DFT results

According to EAM (force field), Mo$_5$Al$_3$ (I4/mcm) (remark: without LO-TO splitting) has a top zone-centre optical mode of 398 1/cm.

According to MACE-MPA-0 (machine-learned potential), In$_3$Ga$_2$PSb$_4$ (R3m) has a volume per atom of 31.8 A^3/atom.

At the LDA level, a Ni-for-Cu substitution (site 2 of 3) in η2-AlCu (1 in 15) shows a near-Fermi-level density of states (DOS, window half-width ≈ 0.4 eV) of 0.207 states/eV per atom.

According to MACE-MPA-0 (machine-learned potential), the (100) SrAg$_2$GaS$_4$ surface (I$\bar{4}$2m) (13.5 Å film) has a surface energy of 0.29 J m⁻².

According to HSE, the neutral H vacancy (14-fold site) in Sr$_7$H$_{12}$Br$_2$ (P$\bar{6}$) (63-atom cell) has a theoretical width of the largest electronic gap close to E$_F$ of 2.564 eV, a theoretical electronic gap between occupied and empty levels of 1.537 eV, a net magnetic moment of the simulation cell (spin only) of 1 μB and a maximum site-projected spin moment of 0.027 μB.

At the HISS level, a neutral Hf vacancy (6-fold site) in Hf3SnN2 (P63/mmc) (36-atom cell) shows a near-Fermi-level density of states (DOS, window half-width ≈ 0.4 eV) of 0.240 states/eV per atom.

According to r²SCAN, a Si-for-C substitution in YScCS (R3m) (1 in 13) has a substitutional energy of 1.26 eV.

At the HSE level, GaAl$_4$PAs$_4$ (Cm) shows a formation energy from the elements of -0.61 eV per atom.

At the PET-OMAD-S (machine-learned potential) level, a Mg-for-In substitution (13-fold site) in In$_8$GaSn$_6$ (R$\bar{3}$) (1 in 16) shows a substitutional energy of -0.25 eV.

At the r²SCAN level, Pd$_4$Sn (Fdd2) shows a near-Fermi-level density of states (DOS, window half-width ≈ 0.2 eV) of 0.478 states/eV per atom.

According to HSE, V substituting for P in CuPN2 (I-42d) (1 in 10) has a cell length a of 4.485 Å, a unit-cell edge length c of 7.762 Å, an average bond length at the dopant site (4 nearest neighbors) of 1.803 Å and a volumetric strain based on volume per atom of 1.589 %.

According to PET-OMat-S (machine-learned potential), Ta10CuPd (P-1) has a formation energy from the elements of -0.02 eV per atom.

According to r²SCAN, a Cd-for-Mo substitution in scheelite-type strontium molybdate(VI) (I4$_1$/a) (1 in 4) has a net magnetic moment of the simulation cell (spin only) of 4 μB and a maximum site-projected spin moment of 0.728 μB.

According to HSE, the (010) Sc$_3$As$_2$ surface (Pnma) (5.8 Å film) has a near-Fermi-level density of states (DOS, window half-width ≈ 0.2 eV) of 0.662 states/eV per atom.

At the GGA-PBEsol level, LaCO (C2/m) shows a cell length a of 7.014 Å, a b-axis lattice constant of 3.968 Å and a unit-cell edge length c of 7.264 Å.

At the GGA-PBEsol level, a neutral O interstitial in beta-UCdO$_4$ (24-atom cell, from the pure elements) shows an E$_f$ of 0.99 eV.

According to vdW-DF2, the (10$\bar{1}$0) Y$_6$FeSn$_2$ surface (P$\bar{6}$2m) (13.9 Å film) has a near-Fermi-level density of states (DOS, window half-width ≈ 0.2 eV) of 1.004 states/eV per atom, a spin polarization around the Fermi energy of -0.81 % and a maximum site-projected spin moment of 1.407 μB.

According to r²SCAN, the (11$\bar{2}$0) PdNi$_6$ surface (R$\bar{3}$m) (5.0 Å film) has a near-Fermi-level density of states (DOS, window half-width ≈ 0.2 eV) of 0.915 states/eV per atom, a spin polarization around the Fermi energy of -59.25 % and a maximum site-projected spin moment of 1.021 μB.

At the PET-OMat-S (machine-learned potential) level, VPt$_5$Ni$_6$ (Immm) shows an isotropic shear modulus μ (Hill approximation) of 84.68 GPa, a VRH-averaged elastic modulus E of 224.7 GPa, a Poisson's ratio (Voigt–Reuss–Hill average) of 0.327, a v$_L$ (polycrystal) of 4.739 km/s, a speed of sound (shear waves, polycrystal) of 2.405 km/s and a Debye temperature (elastic) of 341.0 K.

At the GGA-PBEsol level, SrTeH$_2$F$_4$ (P$\bar{1}$) (remark: doubtful) shows a directional harmonic mean hole mass ⟨1/m$_h$*⟩⁻¹ of 0.522 mₑ.

According to HSE, the (001) GdPd$_2$Si surface (Pnma) (8.3 Å film) has a theoretical band gap of 0.00 eV.

According to HSE, Ca$_2$Mg$_2$CuP$_3$ (P6$_3$/mmc) has a theoretical width of the largest electronic gap close to E$_F$ of 1.165 eV and a theoretical electronic gap between occupied and empty levels of 1.165 eV.

At the LDA level, Fe$_6$GaGe (P4/mmm) shows a near-Fermi-level density of states (DOS, window half-width ≈ 0.4 eV) of 0.974 states/eV per atom, a spin polarization around the Fermi energy of -12.61 % and a maximum site-projected spin moment of 2.492 μB.

According to PET-OMAD-S (machine-learned potential), a Hf-for-Al substitution (6-fold site) in Pt$_2$Al$_3$ (P$\bar{3}$m1) (1 in 18) has a substitutional energy of 0.67 eV.